Task: estimate the r2SCAN meta-GGA result for Bi_Sn (next to 1 Ge and 3 Si) in ordered Sn₀.₅Ge₀.₂₅Si₀.₂₅ in R3m (1 out of 14) (remark: doubtful: it includes the strain energy of another functional's geometry).
Answer: substitution energy E_sub 0.86 eV

Q: What does DFT (PBEsol) give for the (110) facet of ordered Sc₀.₅In₀.₅N in P4/mmm (t_film = 9.1 Å)?
A: The ionization energy is 3.89 eV.

Task: estimate the MACE-MPA-0 (machine-learned potential) result for Mg2CdZnO4 in P4mm.
Answer: C44 57.98 GPa

Task: estimate the r2SCAN meta-GGA result for the (100) facet of baddeleyite TiO₂ (t_film = 9.4 Å).
Answer: conduction band minimum below the vacuum level 5.20 eV
Experimentally, TiO2 (phase not stated) has an electron affinity of 4.1 eV (from conduction band minimum versus vacuum).

Task: estimate the PET-OMat-S (machine-learned potential) result for neutral V_Bi in Bi3 Sr4 in I4̄3d (bismuth-rich, 28 atoms/cell).
Answer: E_form 0.57 eV

Q: What does SCAN give for the (0001) facet of Na3As-type Na₃Sb (t_film = 9.5 Å)?
A: The conduction band minimum below the vacuum level is 1.92 eV.
As measured, Na3Sb (hexagonal, P63/mmc) has an electron affinity of 2.5 eV (n-type photocathode).

Q: What does DFT (PBEsol) give for the (010) surface of TiNbMo2 in Imm2 (6.7 Å film)?
A: The work function φ is 4.24 eV.

Task: estimate the DFT (PBEsol) result for the (112̄0) facet of Ge2 Si3 Sn1 in P3m1 (6.0 Å thick hydrogen-passivated film).
Answer: computed smallest valence-to-conduction band gap at the same k-point 1.397 eV

Q: What does AM05 give for neutral Se_Mg in Al1 Ga1 Mg1 Se4 in I4̄ (35-atom supercell, referenced to the pure elements) (remark: doubtful: it includes the strain energy of another functional's geometry)?
A: The E_form is 3.67 eV.

Task: estimate the DFT (PBEsol) result for the (110) surface of galena (PbS) in Fm-3m (8.3 Å film).
Answer: specific surface energy 0.36 J m⁻²

Task: estimate the r2SCAN meta-GGA result for a (111)-cut slab of Ir1 Si2 (thickness ~10 Å, Ge replacing the outermost Si atoms).
Answer: electronic density of states near the Fermi level (within about 0.2 eV) 0.444 states/eV per atom

Q: What does DFT (PBE) give for the (010) facet of Cu2 S3 Sn1 in Cc (t_film = 5.6 Å)?
A: The work function φ is 4.92 eV.

Q: What does DFT (PBEsol) give for ordered Zn₀.₅Cd₀.₅Te in P4/mmm?
A: The atomic volume is 24.8 A^3/atom.

Q: What does DFT (PBEsol) give for the (100) facet of Al2 B3 N5 in C2 (t_film = 12.5 Å)?
A: The specific surface energy is 2.46 J m⁻².

Task: estimate the r2SCAN meta-GGA result for a sheet of Sn2Pt2Se3S5 (remark: doubtful).
Answer: conduction band minimum below the vacuum level 4.83 eV

Q: What does PBE+D3 give for Ca4In2N in I41/amd?
A: The electronic density of states near the Fermi level (within about 0.4 eV) is 0.304 states/eV per atom.

Q: What does PBE+D3(BJ) give for Bi1 I2 La1 O2 in P4mm?
A: The computed smallest valence-to-conduction band gap at the same k-point is 1.926 eV.

Task: estimate the DFT (PBE) result for neutral V_Ru in B2 Ru3 Y1 in P6/mmm (cell size N_atoms = 36).
Answer: electronic density of states near the Fermi level (within about 0.4 eV) 0.639 states/eV per atom

Q: What does revPBE give for a neutral Ba interstitial in Ba2ZrHfO6 in P4/mmm (30-atom cell)?
A: The computed largest gap near E_F is 1.304 eV and the computed ε(lowest unoccupied) − ε(highest occupied) is 0.000 eV.

Q: What does DFT (PBE) give for a sheet of ZrTiN2I2 in Pmm2 (1 layer) (remark: doubtful: it includes the strain energy of another functional's geometry)?
A: The ΔE_f is -1.34 eV per atom.

Q: What does WC give for ordered W₀.₅Mo₀.₅Si₂ in Cmme?
A: The electronic density of states near the Fermi level (within about 0.4 eV) is 0.124 states/eV per atom.

Q: What does MS2 give for a neutral Zr vacancy (site 2 of 2) in a sheet of Zr3S4Se2 (27-atom cell) (remark: doubtful: the moment doesn't fit the electron count, so bands are partly filled on this k-mesh)?
A: The total spin magnetic moment of the cell is 1.538 μ_B and the largest atomic spin magnetic moment is 0.311 μ_B.

Q: What does DFT (PBEsol) give for neutral Co_Ni in B2 Co2 Fe1 Ni1 in Cm (36-atom supercell, referenced to the pure elements)?
A: The E_form is -0.14 eV.

Q: What does DFT (PBEsol) give for neutral Al_Nb in Al1 Co2 Nb1 in P4/mmm (cell size N_atoms = 32)?
A: The electronic density of states near the Fermi level (within about 0.4 eV) is 0.783 states/eV per atom.